Simulation summary

Q: What does vdW-DF3-opt1 give for Sc₂BiSe (#59)?
A: The DOS within ~0.2 eV of EF is 0.511 states/eV per atom.

Q: What does DFT-HSE06 give for WGaBr₆ (#216) (on the lattice of WGaCl6)?
A: The DOS within ~0.2 eV of EF is 0.648 states/eV per atom.

Task: estimate the PBEsol+DMFT result for Ni₄Au₂Ag₃ (#12) (on the lattice of Pd4Au2Ag3).
Answer: largest paramagnetic-state d-shell local moment at long times 0.644 Bohr magnetons, instantaneous d-shell moment (maximum over sites) 1.027 Bohr magnetons and quasiparticle mass renormalisation 4.380

Task: estimate the DFT-PBEsol result for IrPtPdSi3 (P4mm).
Answer: V/N 14 A^3/atom

Q: What does DFT-r2SCAN give for Sc3Ti2N4 (R-3m)?
A: The heat of formation is -1.8 eV atom⁻¹.

Task: estimate the DFT-HSE06 result for Rh₃NiAl₆ (#38) (at 8 GPa).
Answer: V/N 13 A^3/atom

Task: estimate the DFT-r2SCAN result for Co₂Pt₂PdNi (#99) (remark: doubtful: it includes the strain energy of another functional's geometry).
Answer: heat of formation -0.1 eV atom⁻¹

Q: What does MACE-MPA-0 (machine-learned potential) give for Bi₆O₈Se (#148)?
A: The incompressibility is 26 GPa.